Simulation summary

dissociation of adsorbed SiOH into adsorbed OH and Si on W(110) by optB88-vdW//rev-vdW-DF2 (remark: the same calculation in rev-vdW-DF2 missed its lab check) => barrier height from the adsorbed reactant to the transition state 0.79 eV
solid AgCl (Fm-3m), etch reaction AgCl(s) + SMe2(g) → AgCl(SMe2)(g) by HSE06-D3(BJ)//r2SCAN+rVV10 (remark: only r2SCAN+rVV10 has a lab check's verdict) => ΔE_rxn per atom removed (overall reaction) 1.03 eV
the gas-phase addition WO2Cl2 + HCHO → W(HCOO)(OH)Cl2 by ωB97M-V//ωB97X-D3(BJ) (remark: not checked against measurements; strong spin-orbit coupling is left out) => 298 K reaction enthalpy 18.3 kJ/mol, reaction Gibbs free energy (T = 100 °C, p = 1 bar) 71.0 kJ/mol, reaction Gibbs free energy (T = 200 °C, p = 1 bar) 85.6 kJ/mol, reaction Gibbs free energy (T = 300 °C, p = 1 bar) 99.9 kJ/mol, reaction Gibbs free energy (T = 400 °C, p = 1 bar) 114.2 kJ/mol
gas-phase dissociative ionization e⁻ + Si(vinyl)2 → Si(vinyl)⁺ + C2H3 + 2 e⁻ by CCSD(T)//ωB97X-D3(BJ) (remark: not checked against measurements) => 0 K thermochemical limit for the reaction 10.44 eV
aqueous-phase reaction between HF and Si(SiH3)(OSiH3)3 forming SiF(SiH3)(OSiH3)2 and SiH3(OH), un-ionized molecules at 1 M in pure water, without explicit solvation by PBE0-D3(BJ)/SMD//B3LYP-D4 (remark: checked against only a few measurements; the continuum hydrates HF too weakly) => ΔG at 25 °C -24.1 kJ/mol
CH2CH(ad) → C2H2(ad) + H(ad) on β-Mo2N(001) (Mo/N-terminated) by r2SCAN+rVV10//rev-vdW-DF2 (remark: not checked against measurements) => reaction energy at infinite separation of the adsorbed species 0.01 eV
Ru(OH)* → Ru* + OH* on the Ru(10-15) surface by harmonic transition-state theory on rev-vdW-DF2 (remark: this method missed its lab check on barriers) => log10 of the forward rate coefficient in s⁻¹ at 200 °C 7.4, log10 of the forward rate coefficient in s⁻¹ at 300 °C 8.4, log10 of the forward rate coefficient in s⁻¹ at 400 °C 9.2, log10(k_rev/s⁻¹) at 300 °C, per site at unit coverages 7.5
amorphous In-Ga-Zn oxide (In:Ga:Zn = 4:2:3), In atom (bonded to 5 O; 3.86 Å from the defect) at interstitial H (charge +1; as a hydroxyl; nearest metals Zn at 2.3 Å, Zn at 2.4 Å, In at 2.7 Å, In at 2.8 Å and Ga at 2.9 Å) by DFT (r2SCAN) (remark: such values missed their lab check, which had only other elements; a learned potential made the glass; the structure isn't a minimum in HSE06; includes a lasting rearrangement of the glass) => ¹¹⁵In quadrupole coupling C_Q (eQV_zz/h) 117 MHz, η_Q 0.83
InP (F-43m), perfect screw dislocation, Burgers vector 1/2⟨110⟩, line along ⟨110⟩, core structure: glide set, reconstructed with a double period, dipole array with cores 20 Å apart by DFT (r2SCAN) (remark: not checked against measurements) => minimum bond angle at the core 90 deg, widest bond angle at the dislocation core 128 deg, (ΔV/V_bulk)_min of the atomic Voronoi cells at the core -4.2 %, most positive relative deviation of a core atom's Voronoi cell volume from its bulk value 11.0 %
osmium (Os) (P6_3/mmc, hexagonal), unsupported (0001) film with a thickness of 2.38 nm, made, 11 monolayers, 300 K, transport along [1-100] by DFT (r2SCAN) (remark: not checked against measurements) => G_ball/W 38.0 G₀/nm, ballistic conductance per unit cross-sectional area 1.24 ×10¹⁵ S/m², ratio of ballistic conductance per cross-sectional area to that of the bulk 1.10, relative conductivity σ/σ_bulk (constant-τ approximation, same τ for both) 0.987
originally adsorbate-free Si(100) with buckled dimer rows in p(2×2) order, with 8.5 F nm⁻² added by adsorption, reaction HF(g) → F(surface) + 1/2 H2(g), surface unit cell of 1.18 nm² by RPBE//r2SCAN+rVV10 (remark: r2SCAN+rVV10 missed its lab check on metals; a rebuilt layer, which a real surface needn't reach) => mean ΔE_rxn from zero up to this coverage -1.53 eV
reaction Si2H6* → SiH3SiH2* + H* on Si-terminated ZrSi2(021) (axes c < a < b) by RPBE//rev-vdW-DF2 (remark: not checked against measurements; a pose with a barely broken bond is lower) => reaction energy at infinite separation of the adsorbed species -1.33 eV
molybdenum (Mo) (Im-3m, cubic), Mo vacancy at the 1/2⟨111⟩ screw dislocation line, 1/2⟨111⟩ dislocation, line along ⟨111⟩, one defect every 8.1 Å along the dislocation by DFT-PBEsol (remark: the same calculation in r2SCAN missed its lab check in other metals) => defect–dislocation binding energy, positive for attraction 0.86 eV
dimerized Si0.5Ge0.5(100)-2×1 with one H adsorbed at each end of every dimer, reaction Si-H* + SiH3(NiPr2) → Si-SiH3* + HNiPr2 (ligand exchange on a hydrogen-ended surface), surface cell area 1.22 nm² by rev-vdW-DF2//r2SCAN+rVV10 (remark: not checked against measurements; a higher saddle may lie on the way; one random arrangement of the alloy) => activation barrier relative to the adsorbed state 0.86 eV, E_TS − E(separated reactants) 0.41 eV, reverse barrier height with respect to an intermediate 0.70 eV, max(E_j − E_i) over all states i and later states j of the reaction path, including the desorbed state 0.86 eV
gas-phase ion-pair formation e⁻ + P(tBu)Cl2 → P(tBu)Cl⁺ + Cl⁻ + e⁻ by CCSD(T)//ωB97X-D3(BJ) (remark: not checked against measurements) => 0 K thermochemical limit for the reaction 7.78 eV
zinc(II) oxide (ZnO), zinc-site manganese, total magnetic moment 4 μB for q = +1 and 5 μB for q = 0 by DFT (r2SCAN) (remark: from an extrapolated curve; such barriers missed their lab check, and real ones can be far lower) => Marcus electron-capture barrier, q = +1 0.01 eV, classical barrier for hole capture at charge state 0 (configuration-coordinate diagram) 0.01 eV, Marcus activation energy for hole capture by the defect in charge state 0 0.02 eV
2-atom Cu cluster on bare bixbyite In2O3(111), lowest in energy among the flat-lying isomers by r2SCAN+rVV10 => closest Cu···Cu contact within the cluster 2.30 angstrom, min. distance to a surface oxygen atom 1.92 angstrom, net Bader charge of the cluster 0.29 e, total Hirshfeld spin moment of the cluster 0.0 μB, metal–support adhesion energy of the whole cluster, with the free cluster held in its adsorbed shape (positive if bound) 3.25 eV
the gas-phase reaction Ni(dmae)2 → Ni(dmae) + dmae, dmae: 2-dimethylaminoethoxo by a collision-limit estimate on PBE0-D3(BJ) (remark: not checked against measurements; a ground state's spin is unsure) => log₁₀ of the upper-bound high-pressure-limit rate coefficient in s⁻¹ at 200 °C -22.5, log₁₀ of the upper-bound high-pressure-limit rate coefficient in s⁻¹ at 300 °C -14.6, log₁₀ of the upper-bound high-pressure-limit rate coefficient in s⁻¹ at 400 °C -9.1
first intermediate in the aqueous cleavage of the Si-Si bond of Si(SiH3)F2-SiH3 (a cluster model of silicon) by F⁻, 3 further explicit waters, etchant at 1 mol/L, associative path; at this point: adduct by ωB97M-V/SMD//B3LYP-D4 => Si–Si(leaving group) Wiberg bond index 0.92, intrinsic atomic orbital partial charge on the central silicon atom 1.21 e, net atomic charge of the leaving Si from IAO population analysis 0.30 e
Hf0.5Zr0.5O2/SiO2 on Si(001), Si atom (bonded to 4 O at 1.62 to 1.64 Å; 2.4 Å into the amorphous SiO2 from the Si/SiO2 interface at the channel's lower face) in a stack by hybrid DFT (HSE06) (remark: one small model of the interface) => ground-state intrinsic atomic orbital (IAO) charge on the silicon atom 1.83 e
Ta adatom on Si-terminated CoSi2(111) (fluorite structure), one per surface cell, cut leaving the top layer 0.77 Å over a (Co) layer, lateral cell area 147 Å² by DFT (r2SCAN) (remark: not checked against measurements) => share of surface-reflected electrons that conserve k∥ 0.60, fraction of electron reflection that is interband 0.45
gallium(III) phosphide (GaP), gallium-site magnesium, q = -1, defect density 1×10²⁰ cm⁻³, RTA at 300 K, without phonon-carrier scattering by PBEsol (partly with r2SCAN force constants) + T-matrix and Boltzmann transport (remark: the same calculation in r2SCAN missed its lab check on dopants that give free carriers; the defect's scattering is probably a little low) => phonon frequency at 50% thermal conductivity accumulation 1.7 THz, phonon MFP Λ at κ_cum/κ_L = 50% 520 nm
gaseous SnI2, name: tin diiodide by ωB97M-V//ωB97X-D3(BJ) => Sn(5p) character of the attached electron's orbital at the anion's equilibrium geometry 84 %, I(5p) character of the attached electron's orbital at the anion's equilibrium geometry 13 %, root-mean-square (RMS) radius of the orbital occupied by the extra electron in the geometry-optimized anion 2.2 angstrom
dissociation step SiF(a) → F(a) + Si(a) on Ni2Si(100) (δ phase, Ni termination, b < a < c) by optB88-vdW//rev-vdW-DF2 (remark: not checked against measurements; the surface itself rearranges) => reaction energy at infinite separation of the adsorbed species 0.47 eV
the reaction Ti(N(CH3)2)2(C2H5)Cl* + H* → Ti(N(CH3)2)2Cl* + C2H6* on Al-terminated Al3Ti(110) by harmonic transition-state theory on RPBE//rev-vdW-DF2 => log10 of the forward reaction rate per site in s⁻¹ at unit coverages and 200 °C 10.1, log10 of the forward reaction rate per site in s⁻¹ at unit coverages and 300 °C 10.7, log10 of the forward reaction rate per site in s⁻¹ at unit coverages and 400 °C 11.2, log10(k_rev/s⁻¹) at 300 °C, per site at unit coverages -6.0
gaseous GaH(NMe2), name: (dimethylamido)hydridogallium by ωB97X-D3(BJ) => Ga–H distance (center to ligand) 1.593 angstrom, d(Ga–N) 1.829 angstrom, θ(H–Ga–N) 116 deg
anatase TiO2 (I41/amd), Zn on Ti's site, with the pure elements as reservoirs by rev-vdW-DF2 with HSE06 band edges (remark: not checked against measurements) => defect formation energy E^f for a mid-gap Fermi level 7.38 eV, equilibrium charge state for a mid-gap Fermi level -2 e
methylated amorphous SiO2 (a model of SiOCH), with 2.8 Si-CH3 and 1.4 OH per nm², full inhibitor layer of phenylphosphonic acid (bound by PhPO3H2 + OH* → PC6H6O3* + H2O), 1.45 nm² cell, 0.7 molecules per nm² by r2SCAN+rVV10 (remark: another form might fill its gaps; one patch of a glass that a learned potential made; the slab may have a lower form; this layer may not form) => mean oxygen-silicon bond length to the surface 1.65 angstrom, average total Bader charge of the largest chemisorbed fragment of a molecule -0.83 e, shift in the slab cell's dipole moment on inhibitor coverage, relative to the uninhibited surface (positive end towards vacuum counted as positive) 0.39 e Å
4H-silicon carbide (P6_3mc, hexagonal), vacant silicon site neighboring carbon-site fluorine, 4H polytype, charge 0, spin 1/2, on the hexagonal site of C and the quasi-cubic site of Si, about C1 symmetry, nucleus: C with 4 Si at 1.88 to 1.90 Å, 2.93 Å from the atom with the most spin by r2SCAN on HSE06 geometries => integrated spin magnetization in the atom's Voronoi volume 0.050 electrons
monoclinic HfO2(001) between Ti3AlC(001) electrodes, Al on Hf's site (2.8 Å into the monoclinic HfO2(001) from the electrode's outer plane; nearest its centre are Al at 0.0 Å, O at 1.8 Å and O at 1.8 Å) in a stack by PBEsol on r2SCAN geometries (remark: atoms' shifts narrowly missed their lab check; one small model of the interface; the stack's own moments are left out) => initial-state Hf 4f XPS shift produced by the defect at a single atomic site 3.5 Å from its center -0.14 eV, initial-state Hf 4f XPS shift produced by the defect at a single atomic site 3.6 Å from its center 0.04 eV, initial-state O 1s XPS shift produced by the defect at a single atomic site 3.7 Å from its center -0.02 eV
freestanding (11-20)-oriented α-Ga2O3 (corundum structure, R-3c) film 5 cation layers thick, hkl relative to a 5.0 Å × 5.0 Å × 13.4 Å cell, unpassivated by r2SCAN+rVV10 (remark: not checked against measurements) => average cation Bader charge in cation layer 1 from the surface (averaged over both surfaces) 1.91 e, average cation Bader charge in cation layer 2 from the surface (averaged over both surfaces) 1.97 e, average cation Bader charge in cation layer 3 from the surface (averaged over both surfaces) 1.97 e
H atom transfer from adsorbed CH3CH2CH2 to the Si-terminated C54-TiSi2(111) surface, leaving CH3CHCH2* by r2SCAN+rVV10//rev-vdW-DF2 (remark: not checked against measurements) => reaction energy at infinite separation of the adsorbed species 0.43 eV